| compound | space group | method | remark | mixing enthalpy with respect to Amm2 Sr₂PtCuAl₄ and Amm2 Ca₂PtCuAl₄ [meV atom⁻¹] |
|---|---|---|---|---|
| Sr₃CaPt₂Cu₂Al₈ | Cm | BEEF-vdW | doubtful: it includes the strain energy of another functional's geometry | 6.064 |